Calculations on Fe2NiAuN in #123 with DFT (r2SCAN) yield an average QTAIM atomic volume of Fe of 9.7 Å3, an average QTAIM atomic volume of Ni of 10.3 Å3, an average QTAIM atomic volume of Au of 20.1 Å3 and an average QTAIM atomic volume of N of 8.7 Å3. With r2SCAN+rVV10, we obtain for Sr3PdAs4 in Immm an average QTAIM atomic volume of Sr of 20.3 Å3, an average QTAIM atomic volume of Pd of 24.9 Å3 and an average QTAIM atomic volume of As of 32.3 Å3. With DFT (r2SCAN), we obtain for NpFe4Al8 in #139 an average QTAIM atomic volume of Np of 20.8 Å3, an average QTAIM atomic volume of Fe of 18.9 Å3 and an average QTAIM atomic volume of Al of 11.8 Å3. With DFT (r2SCAN), we obtain for La3Ni2Ir7 in #166 an average QTAIM atomic volume of La of 18.8 Å3, an average QTAIM atomic volume of Ni of 11.4 Å3 and an average QTAIM atomic volume of Ir of 19.0 Å3. Calculations on YMg2Pt in #63 with DFT (r2SCAN) yield an average QTAIM atomic volume of Y of 18.7 Å3, an average QTAIM atomic volume of Mg of 11.1 Å3 and an average QTAIM atomic volume of Pt of 45.7 Å3. With DFT (r2SCAN), we obtain for Sc6AsN2S3 in #12 an average QTAIM atomic volume of Sc of 10.2 Å3, an average QTAIM atomic volume of As of 25.8 Å3, an average QTAIM atomic volume of N of 16.4 Å3 and an average QTAIM atomic volume of S of 24.1 Å3. With DFT (r2SCAN), we obtain for Sc4Ti2In3N3 in #15 an average QTAIM atomic volume of Sc of 10.7 Å3, an average QTAIM atomic volume of Ti of 11.2 Å3, an average QTAIM atomic volume of In of 28.9 Å3 and an average QTAIM atomic volume of N of 13.8 Å3. With DFT (r2SCAN), we obtain for SrHg4F12 in #204 an average QTAIM atomic volume of Sr of 16.3 Å3, an average QTAIM atomic volume of Hg of 17.8 Å3 and an average QTAIM atomic volume of F of 15.1 Å3. Calculations on MnNi5Rh4 in #12 with DFT (r2SCAN) yield an average QTAIM atomic volume of Mn of 10.0 Å3, an average QTAIM atomic volume of Ni of 10.8 Å3 and an average QTAIM atomic volume of Rh of 14.8 Å3. With DFT (r2SCAN), we obtain for Cs3IO5 in #63 an average QTAIM atomic volume of Cs of 34.3 Å3, an average QTAIM atomic volume of I of 10.9 Å3 and an average QTAIM atomic volume of O of 17.1 Å3. With DFT (r2SCAN), we obtain for cobalt antimony sulfide in #29 an average QTAIM atomic volume of Co of 11.5 Å3, an average QTAIM atomic volume of Sb of 20.1 Å3 and an average QTAIM atomic volume of S of 18.2 Å3. Calculations on Zn2NiMn3O8 in C2/m with r2SCAN+U yield an average QTAIM atomic volume of Zn of 10.7 Å3, an average QTAIM atomic volume of Ni of 8.7 Å3, an average QTAIM atomic volume of Mn of 7.4 Å3 and an average QTAIM atomic volume of O of 11.8 Å3. Calculations on K2AgCu2Cl6 in C2/m with r2SCAN+U+rVV10 yield an average QTAIM atomic volume of K of 22.2 Å3, an average QTAIM atomic volume of Ag of 17.9 Å3, an average QTAIM atomic volume of Cu of 15.1 Å3 and an average QTAIM atomic volume of Cl of 30.1 Å3. Calculations on Ba4ZnTiTa2O12 in #123 with DFT (r2SCAN) yield an average QTAIM atomic volume of Ba of 21.0 Å3, an average QTAIM atomic volume of Zn of 8.6 Å3, an average QTAIM atomic volume of Ti of 7.1 Å3, an average QTAIM atomic volume of Ta of 8.9 Å3 and an average QTAIM atomic volume of O of 12.6 Å3. Calculations on CaNiGa in #129 with DFT (r2SCAN) yield an average QTAIM atomic volume of Ca of 15.5 Å3, an average QTAIM atomic volume of Ni of 16.6 Å3 and an average QTAIM atomic volume of Ga of 27.5 Å3. With DFT (r2SCAN), we obtain for Cs2AgMg2F7 in #139 an average QTAIM atomic volume of Cs of 31.5 Å3, an average QTAIM atomic volume of Ag of 19.0 Å3, an average QTAIM atomic volume of Mg of 4.5 Å3 and an average QTAIM atomic volume of F of 13.8 Å3.